compound & case & functional & remark & result \\
\hline
TiF* + * → Ti* + F* on Al-terminated Al$_3$Ti(110), with * a surface site & - & r²SCAN+rVV10//rev-vdW-DF2 & the same calculation in rev-vdW-DF2 missed its lab check & intrinsic activation energy of the surface step, from the adsorbed reactant 1.16 eV \\
clean amorphous InGaZnO$_4$ surface after O-to-S exchange at 3.4 sites per nm² & cell area 1.16 nm² & HSE06//r²SCAN+rVV10 & one patch of a glass that a learned potential made & HOMO level of the slab's upper half relative to vacuum -7.11 eV; vacuum-referenced CBM projected on the upper half of the slab -5.08 eV \\
reaction Co(acac)2* → Co(CH3C(O)CHC(CH2)O)(acac)* + H* on Al/Co-terminated CoAl(110) & acac: acetylacetonate & rev-vdW-DF2 & this method missed its lab check & intrinsic activation energy of the surface step, from the adsorbed reactant 0.16 eV; E$_a$,app (from the gas-phase reactant) -2.58 eV \\
bilayer of α-In2Se3 (fourfold side down) on α-In2Se3 (fourfold side up) in AcBbA AbBcA stacking & biaxial strain of +4%, stacking sequence read from the bottom up, capital letters denote anions & rev-vdW-DF2 & not checked against measurements; sensitive to the choice of valence shells & relative stacking energy ΔE (reference: AcBbA BcCaB) 117.26 meV per unit cell; interlayer separation measured between the facing planes of atoms 3.838 angstrom \\
orthorhombic Hf$_{0.5}$Zr$_{0.5}$O$_2$ sandwiched between two TiN(111) electrodes with 5.6 extra O/nm² & O atom (bonded to 3 Ti at 2.21 to 2.28 Å and 2 Zr at 2.23 to 2.24 Å; 2.5 Å from the defect's centre; 1.4 Å outside the electrode's outer plane that the polarization points away from) at an O vacancy (3.8 Å into the orthorhombic Hf0.5Zr0.5O2 from the electrode's outer plane that the polarization points away from) in a stack & LAK ΔSCF on r²SCAN geometries & atoms' shifts narrowly missed their lab check; one small model of the interface; the oxide has a head-to-head domain wall; the oxide's binding energies are probably too high & O 1s core-electron binding energy (CEBE) from the Fermi level, with one-line calibration to experiment 531.62 eV \\
interstitial C at the coincidence interface of Al-terminated θ-CuAl2(001) with TiN(001) & most favorable segregation site, 1 solute per 0.72 nm², supercell with 1:4 surface cells, rotation angle 0°, in-plane strains in TiN of 0.3% and 0.3% & r²SCAN & an idealized interface, with no sites tried inside the TiN & distance from the C solute to the nearest Al atom 2.05 angstrom; distance from the C solute to the nearest Ti atom 2.15 angstrom; Bader charge of the C solute -2.89 e; volume of the Voronoi polyhedron around the C solute 9.8 Å3 \\
single molybdenum adatom on tungsten (110) subjected to 3% in-plane biaxial compression & - & RPBE & not checked against measurements & lowest hopping diffusion barrier 0.753 eV \\
amorphous In-Ga-Zn oxide (In:Ga:Zn = 5:1:6) & Zn atom (bonded to 4 O; 3.66 Å from the defect) at an O vacancy holding one H (charge -1; as H on metal; the missing O was bonded to 3 In; nearest metals In at 1.9 Å, In at 2.2 Å, In at 2.4 Å, In at 2.5 Å and Ga at 3.6 Å) & HSE06 on r²SCAN geometries & such values missed their lab check; a learned potential made the glass; it may ionize in a larger cell; metals trap two of the electrons, and in HSE06 such forms are almost never as stable as charge +1; includes a lasting rearrangement of the glass & C_Q(⁶⁷Zn) 15.0 MHz \\
single chlorine atom adsorbed on the clean β-Si$_3$N$_4$(10$\bar{1}$0) surface & coverage of 0.76 nm⁻² & rev-vdW-DF2//r²SCAN+rVV10 & not checked against measurements & binding energy to the surface (negative if bound) -4.70 eV; E$_{ads}$ (vs. ½ Cl$_2$) -3.28 eV \\
monoclinic HfO$_2$ & point defect As$_{\mathrm{Hf}}$, charge 0, spin 1/2, about C1 symmetry, nucleus: O with 1 As at 1.81 Å and 2 Hf at 2.12 to 2.14 Å, 1.81 Å from the atom with the most spin & HSE & this charge is never the stable one & ¹⁷O A$_{iso}$ -5.70 MHz; anisotropic ¹⁷O hyperfine coupling constant b (A∥ = a + 2b) -9.51 MHz; C$_Q$(¹⁷O) -5.60 MHz; electric field gradient asymmetry parameter 0.49; net spin within the atom's Voronoi cell 0.051 electrons; s contribution to the site's PAW-sphere spin magnetisation 0.001 electrons \\
BuSH adsorbed on bare β-Mo2N(001) & molecularly adsorbed at 0.69 per nm² & vdW-DF2 & the surface is metastable, as it has a lower form; at best metastable, as a reacted form is lower in r2SCAN+rVV10 & shortest interfacial S-Mo bond, adsorbate S to substrate Mo 2.61 angstrom \\
cleavage of the Al(NH$_2$)–H bond in gas-phase AlH(NH$_2$) & - & ωB97M-V//ωB97X-D3(BJ) & not checked against measurements & bond dissociation energy (BDE) at 0 K 1.60 eV \\
splitting of chemisorbed Mo(NO) into a molybdenum adatom and adsorbed NO on Mo(321) & - & rev-vdW-DF2 & this method missed its lab check; a ligand is bound by another atom than usual & intrinsic activation energy of the surface step, from the adsorbed reactant 0.61 eV \\
the aqueous cleavage of the Ge-N bond of Ge(OH)3-NHGe(OH)3 (a cluster model of the oxidised surface of a nitride of Ge) by H3PO4 & 3 further explicit waters, etchant at 1 mol/L, associative path & ωB97M-V/SMD//B3LYP-D4 & this method missed its lab check & electronic energy of the reactant complex relative to the isolated reactants -74.3 kJ mol⁻¹; electronic energy of TS1 (Ge–O bond formation) relative to the isolated reactants -71.9 kJ mol⁻¹; E$_{el}$(adduct intermediate) − E$_{el}$(separated reactants) -95.6 kJ mol⁻¹; electronic energy ΔE of the second TS (rupture of the Ge–N bond) measured from the separated reactants -73.1 kJ mol⁻¹; product complex (PC) electronic energy relative to infinitely separated reactants -108.1 kJ mol⁻¹ \\
gaseous SiMe3⁺ & singlet, cation of: trimethylsilyl radical & ωB97X-D3(BJ) & - & zero-point energy E$_{ZP}$ 2.983 eV \\
Al$_2$Ca with an amorphous structure & quenched from the melt & GGA-PBEsol & a learned potential made the glass & minimum Ca–Ca interatomic distance 3.27 angstrom; shortest d(Ca–Al) 2.82 angstrom; minimum Al–Al interatomic distance 2.53 angstrom \\